First-principles data

compound, case, method, remark, result
theta-Al2O3, "Hf–vacancy pair moving on the Al sublattice, path: the lowest for long-range travel along one line, charge -2", HSE06, a rival form or path lies close; not checked against measurements, migration volume (positive if pressure raises the barrier) 0.3 Å^3; rate of change of the diffusion barrier with equibiaxial tensile strain in the (001) plane 56 meV/%; strain coefficient of the migration energy under uniaxial tension along [100] 3 meV/%
hydroxylated bixbyite Y2O3(111) (3.1 bridging OH nm⁻²), "reaction O-H* + Ti(NMe2)4 → O-Ti(NMe2)3* + HNMe2 (first ligand exchange), 1.94 nm² supercell", r²SCAN+rVV10, other bonds change too, ZPE(TS) − ZPE(adsorbed state) -0.08 eV; ZPE contribution to the adsorption energy of the precursor state before reaction 0.00 eV
hexagonal wurtzite Al0.67Sc0.33N with a cation-site Zn fraction of 4.17% and an anion-site O fraction of 4.17%, "unstressed, disorder represented by a single Al30Sc16Zn2N46O2 quasirandom cell", r²SCAN+rVV10, -, average Bader charge per Al atom 2.50 e
Mg solute at the (21-31) twin boundary in hexagonal close-packed Ru, "Ru substitutional site, 1.6 Å off the boundary plane, 1 solute/0.93 nm²", r2SCAN, this method missed its lab check, segregation energy from substitutional solution in bulk ruthenium (negative when the solute is bound) -0.67 eV